DFT results

compound; system; method; remark; result
amorphous porous organosilicate (SiCOH) with a 2:3 molar ratio of methyl groups to silicon (Si27C18O45H54 structural model); reaction Si-O + HF → Si-F + H-O of one molecule with one Si-O bond, at one 1.63 Å bond picked as typical, with the attacked Si bonded to 3 O and 1 C, and the leaving O to 2 Si at an angle of 133° to the bond, before the molecule comes; r²SCAN+rVV10; the glass is a bond-switching model; "QTAIM charge of the attacked Si center 3.15 e; Bader effective charge of the departing O atom -1.64 e"
unsupported 5-cation-layer (111) slab cleaved from ferroelectric o-Hf0.5Zr0.5O2 (Pca21); polar axis c, Hf and Zr in alternate planes, at +3% biaxial strain, with 1 × (OH⁻ added on the positive face and H⁺ added on the negative face) per 48 Å² cell; PBEsol on r²SCAN+rVV10 geometries; "not checked against measurements; sensitive to the arrangement of H"; E_vac(P+ face) − E_vac(P− face) 0.86 eV
the aqueous cleavage of the Si-O bond of Si(OH)3-OSiH3 (a cluster model of SiO2) by HF; 4 further explicit waters, etchant at 1 mol/L, associative path; ωB97M-V/SMD//B3LYP-D4; this method missed its lab check; electronic energy of the exit-channel complex relative to the separated-reactant asymptote -59.7 kJ mol⁻¹
gas-phase reaction Zn(C2H5)(hfac) → ZnH(hfac) + C2H4; hfac: hexafluoroacetylacetonate; rev-vdW-DF2//PBE0-D3(BJ); the same calculation in ωB97M-V missed its lab check; enthalpy of reaction at 298 K 97.2 kJ mol⁻¹